{"formula": "low-density amorphous InGaZnO₄ (5.24 g/cm³)", "case": "Zn atom (with a share of the trapped electrons; neighbours O at 1.94 and 2.07 Å; nearest metal Ga at 2.51 Å; 1.57 Å from the defect) at an O vacancy (charge 0; the missing O was bonded to 1 In, 1 Ga and 1 Zn; nearest metals Zn at 1.6 Å, Ga at 1.8 Å, In at 2.5 Å, Zn at 2.6 Å and In at 3.1 Å)", "xc": "r²SCAN", "remark": "not checked against measurements; a learned potential made the glass; with the core hole its sign may differ", "initial-state Zn 1s binding-energy shift (relative to its element's mean in the defect-free film) [eV]": 0.97, "initial-state Zn 1s binding-energy shift (relative to the same atom without the defect) [eV]": 0.46}